Within transition-state theory on ωB97M-V//r2SCAN+rVV10, the reaction O-H* + Ru(tmm)(CO)3 → O-Ru(CO)3(tmm·H)* (Ru(tmm)(CO)3 = tricarbonyl(trimethylenemethane)ruthenium) at a full inhibitor layer of acetylacetone (enol) (bound by Hacac + OH* → C5H7O2* + H2O; 3.3 per nm²), less one molecule per cell, on a-HfO2 (6.7 OH/nm²) (1.19 nm² supercell, gas pressure 10 Pa) (remark: not checked against measurements; a higher saddle may lie on the way; an unconfirmed saddle; one patch of a glass that a learned potential made; the product can fall back, so it assumes a further step that takes 1 s; with estimated vibrations) is found to have a log10 of the site-normalized net reaction rate in s⁻¹ at 150 °C, with competing channels neglected of -23.8, a log10 of the site-normalized net reaction rate in s⁻¹ at 250 °C, with competing channels neglected of -22.0 and a log10 of the site-normalized net reaction rate in s⁻¹ at 350 °C, with competing channels neglected of -20.8.
The reaction [C5H9O2]* + Ru(tmm)(CO)3 → [C5H9O2]Ru(tmm)(CO)2* + CO (Ru(tmm)(CO)3 = tricarbonyl(trimethylenemethane)ruthenium) at a full inhibitor layer of pivalic acid (bound by tBuCOOH + OH* → C5H9O2* + H2O; 2.8 per nm²) on a-SiO2 (4.1 OH/nm²) (1.45 nm² supercell, gas pressure 10 Pa) was studied in transition-state theory on ωB97M-V//r2SCAN+rVV10 (remark: not checked against measurements; an unconfirmed saddle; one patch of a glass that a learned potential made; the slab has a lower form; with estimated vibrations), where its log10 of the site-normalized net reaction rate in s⁻¹ at 150 °C, with competing channels neglected equals -17.3, its log10 of the site-normalized net reaction rate in s⁻¹ at 250 °C, with competing channels neglected equals -14.3 and its log10 of the site-normalized net reaction rate in s⁻¹ at 350 °C, with competing channels neglected equals -12.3.
The reaction HfI4 → HfI3* + I* at a full inhibitor layer of ethanol (bound by EtOH → C2H5O* + ½ H2; 6.7 per nm²), less one molecule per cell, on clean W(110) surface (1.48 nm² supercell, gas pressure 10 Pa) was studied in transition-state theory on rev-vdW-DF2//r2SCAN+rVV10 (remark: not checked against measurements; a lower path may exist; from a constrained structure, not a true saddle; the inhibitors move aside, over an unknown barrier; the product can fall back, so it assumes a further step that takes 1 s; the reference layer relaxed to a lower form; the top may be a constrained point on the way into the layer; with estimated vibrations), where its log10 of the site-normalized net reaction rate in s⁻¹ at 150 °C, with competing channels neglected equals -14.5, its log10 of the site-normalized net reaction rate in s⁻¹ at 250 °C, with competing channels neglected equals -14.5 and its log10 of the site-normalized net reaction rate in s⁻¹ at 350 °C, with competing channels neglected equals -14.4.
The reaction Ru(chd)(CO)3 → C9H7O3Ru* + H* (by C-H scission; Ru(chd)(CO)3 = tricarbonyl(1,3-cyclohexadiene)ruthenium) at a full inhibitor layer of (dimethylamino)trimethylsilane (bound by SiMe3(NMe2) → SiC5H14N* + ½ H2; 1.9 per nm²) on clean Ru(0001) surface (1.57 nm² supercell, gas pressure 10 Pa) was studied in transition-state theory on rev-vdW-DF2//r2SCAN+rVV10 (remark: not checked against measurements; from a constrained structure, not a true saddle; the inhibitors move aside, over an unknown barrier; the top may be a constrained point on the way into the layer; with estimated vibrations), where its log10 of the site-normalized net reaction rate in s⁻¹ at 150 °C, with competing channels neglected equals -13.1, its log10 of the site-normalized net reaction rate in s⁻¹ at 250 °C, with competing channels neglected equals -11.0 and its log10 of the site-normalized net reaction rate in s⁻¹ at 350 °C, with competing channels neglected equals -9.6.
Within transition-state theory on ωB97M-V//r2SCAN+rVV10, the reaction N-H* + HfCl4 → N-HfCl3* + HCl at a full inhibitor layer of acetylacetone (enol) (bound by Hacac + NH2* → C5H7O2* + NH3; 3.4 per nm²) on amorphous Si3N4 with 4.3 NH2 and 4.3 NH per 100 Å² of surface (1.16 nm² supercell, gas pressure 10 Pa) (remark: not checked against measurements; an unconfirmed saddle; its edge-sharing tetrahedra may be unusually reactive; one patch of a glass that a learned potential made; the slab has a lower form; with estimated vibrations) is found to have a log10 of the site-normalized net reaction rate in s⁻¹ at 150 °C, with competing channels neglected of -20.5, a log10 of the site-normalized net reaction rate in s⁻¹ at 250 °C, with competing channels neglected of -15.0 and a log10 of the site-normalized net reaction rate in s⁻¹ at 350 °C, with competing channels neglected of -12.8.
Within transition-state theory on r2SCAN+rVV10, the reaction OH* + BuPO3H2 → O2P(OH)Bu* + H2O (BuPO3H2 = butylphosphonic acid) on TiN(111), with a full layer of O in the places of the next N, and H on one O in three (0.93 nm² cell, gas at 10 Pa) (remark: this method missed its lab check on sticking probabilities; from a constrained structure, not a true saddle; with estimated vibrations) is found to have a log10 of the site-normalized net reaction rate in s⁻¹ at 150 °C, with competing channels neglected of -18.0, a log10 of the site-normalized net reaction rate in s⁻¹ at 250 °C, with competing channels neglected of -12.7, a log10 of the site-normalized net reaction rate in s⁻¹ at 350 °C, with competing channels neglected of -11.1 and a log10 of the site-normalized net reaction rate in s⁻¹ at 450 °C, with competing channels neglected of -10.2.
Within transition-state theory on optB88-vdW//r2SCAN+rVV10, the reaction Ru(tmm)(CO)3 → Ru(tmm)(CO)2* + CO (Ru(tmm)(CO)3 = tricarbonyl(trimethylenemethane)ruthenium) at a full inhibitor layer of (dimethylamino)trimethylsilane (bound by SiMe3(NMe2) + H* → SiC3H9* + C2H7N; 2.7 per nm²), less one molecule per cell, on a-Al2O3 (7.2 OH/nm²) (1.11 nm² supercell, gas pressure 10 Pa) (remark: not checked against measurements; one patch of a glass that a learned potential made; the slab has a lower form; with estimated vibrations) is found to have a log10 of the site-normalized net reaction rate in s⁻¹ at 150 °C, with competing channels neglected of -10.3, a log10 of the site-normalized net reaction rate in s⁻¹ at 250 °C, with competing channels neglected of -8.4 and a log10 of the site-normalized net reaction rate in s⁻¹ at 350 °C, with competing channels neglected of -7.2.
The reaction Mo(NMe2)4 → C8H23MoN4* + H* (by C-H scission; Mo(NMe2)4 = tetrakis(dimethylamido)molybdenum) on clean Cu(111) surface (0.88 nm² supercell, gas pressure 10 Pa) was studied in transition-state theory on r2SCAN+rVV10 (remark: this method missed its lab check on sticking probabilities; assumes that the H is carried off; crowded by its periodic images; with estimated vibrations), where its log10 of the site-normalized net reaction rate in s⁻¹ at 150 °C, with competing channels neglected equals 4.2, its log10 of the site-normalized net reaction rate in s⁻¹ at 250 °C, with competing channels neglected equals 4.1, its log10 of the site-normalized net reaction rate in s⁻¹ at 350 °C, with competing channels neglected equals 4.1 and its log10 of the site-normalized net reaction rate in s⁻¹ at 450 °C, with competing channels neglected equals 3.8.